Calculated properties

r²SCAN+U run on Bi5Fe2O12 (space group C2/m) finished: dNN(Fe–O) = 1.99 angstrom, dNN(Bi–O) = 2.13 angstrom
hybrid DFT (HSE06) run on BaY0.5La1.5PdO5 (space group P4/mbm), statistically disordered mixed crystal finished: calculated E_gap = 4.17 eV